Within r²SCAN + one-dimensional multiphonon theory with HSE06 coupling, H<sub>i</sub>-Si<sub>Al</sub> in α-aluminium oxide (R-3c, #167) (net magnetization 1 μB (q = +1), 0 μB (q = 0), metastable geometry for q = 0) (remark: one charge is never the lowest (negative U); from an extrapolated curve; other routes probably dominate; such values missed their lab check badly, and real capture can be far faster) is found to have a hole capture cross section by direct multiphonon emission at 300 K for the defect in charge state 0 of 1.2e-20 cm².